| crystal | case | functional | remark | log10 of the desorption rate constant in s⁻¹ (200 °C) | log10 of the desorption rate constant in s⁻¹ (300 °C) | log10 of the desorption rate constant in s⁻¹ (400 °C) |
|---|---|---|---|---|---|---|
| CpH adsorbed on Pt(111) | - | detailed balance with unit sticking on r2SCAN+rVV10//rev-vdW-DF2 | the same calculation in rev-vdW-DF2 missed its lab check on binding energies | -10.7 | -5.6 | -2.0 |
| Al(acac)I2 adsorbed on Al/Rh-terminated RhAl(110) | acac: acetylacetonate | detailed balance with unit sticking on r2SCAN+rVV10//rev-vdW-DF2 | the same calculation in rev-vdW-DF2 missed its lab check on binding energies; an adsorbate has partly split; some starts fell apart, so it may be short-lived | -18.1 | -11.8 | -7.5 |
| Cl adatom on Co/Si-terminated CoSi(100) | - | detailed balance with unit sticking on r2SCAN+rVV10//rev-vdW-DF2 | the same calculation in rev-vdW-DF2 missed its lab check on binding energies; the slab's lower magnetic state isn't used | -23.1 | -16.6 | -12.0 |
| NbCl3 adsorbed on Si-terminated NbSi2(10-12) | - | detailed balance with unit sticking on optB88-vdW//rev-vdW-DF2 | the same calculation in rev-vdW-DF2 missed its lab check on binding energies; the surface itself rearranges | -25.1 | -17.4 | -12.1 |
| BCl3_ads on ruthenium (0001) | - | detailed balance with unit sticking on optB88-vdW//rev-vdW-DF2 | the same calculation in rev-vdW-DF2 missed its lab check on binding energies | 0.3 | 3.0 | 4.9 |
| F(ads) as an atomic adsorbate on Si-terminated TaSi2(10-12) | - | detailed balance with unit sticking on optB88-vdW//rev-vdW-DF2 | the same calculation in rev-vdW-DF2 missed its lab check on binding energies | -39.1 | -29.8 | -23.2 |
| CH3CH2CHCH2_ads on iridium (211) | - | detailed balance with unit sticking on rev-vdW-DF2 | this method missed its lab check on binding energies | -4.8 | -0.9 | 1.8 |
| Al(N(CH3)2)2F adsorbed on Al/Co-terminated CoAl(110) | - | detailed balance with unit sticking on RPBE//rev-vdW-DF2 | the same calculation in rev-vdW-DF2 missed its lab check on binding energies | 9.1 | 10.9 | 12.1 |
| WOF_ads on tungsten (110) | - | detailed balance with unit sticking on r2SCAN+rVV10//rev-vdW-DF2 | the same calculation in rev-vdW-DF2 missed its lab check on binding energies | -49.9 | -38.0 | -29.7 |
| AlH2F* on Al-terminated Al3Ta(110) | - | detailed balance with unit sticking on optB88-vdW//rev-vdW-DF2 | the same calculation in rev-vdW-DF2 missed its lab check on binding energies | -3.3 | 0.2 | 2.7 |
| AlH3_ads on molybdenum (110) | - | detailed balance with unit sticking on RPBE//rev-vdW-DF2 | the same calculation in rev-vdW-DF2 missed its lab check on binding energies; some starts fell apart, so it may be short-lived | -12.0 | -7.2 | -3.7 |
| CH3C(O)CHCCH2 adsorbate on PtSi(011) with Si termination, indexed with axes b < a < c | - | detailed balance with unit sticking on rev-vdW-DF2 | this method missed its lab check on binding energies | -14.2 | -8.3 | -4.1 |
| HN(CH3)2 adsorbate on the Si termination of TiSi(210) (axis convention b < c < a) | - | detailed balance with unit sticking on optB88-vdW//rev-vdW-DF2 | the same calculation in rev-vdW-DF2 missed its lab check on binding energies | 2.4 | 4.9 | 6.6 |
| SiH3CH2CHCH2 adsorbate on IrSi(011) with Si termination, indexed with axes b < a < c | - | detailed balance with unit sticking on r2SCAN+rVV10//rev-vdW-DF2 | the same calculation in rev-vdW-DF2 missed its lab check on binding energies; a pose with a barely broken bond is lower; some starts fell apart, so it may be short-lived | 2.9 | 5.5 | 7.4 |
| CH3CHCH2* on Si-terminated NiSi2(111) | - | detailed balance with unit sticking on optB88-vdW//rev-vdW-DF2 | the same calculation in rev-vdW-DF2 missed its lab check on binding energies | 6.8 | 8.7 | 10.1 |
| atomic F on Rh(111) | - | detailed balance with unit sticking on RPBE//rev-vdW-DF2 | the same calculation in rev-vdW-DF2 missed its lab check on binding energies | -19.7 | -13.7 | -9.6 |